First-principles data

beta-Ge3N4 (P63/m), +1% biaxial strain in the (0001) plane; HSE06@PBE; calculated energy gap 3.36 eV